AlGaInN3 [Cm, monoclinic] / PBE / mh* (harmonic average over directions): 0.458 m₀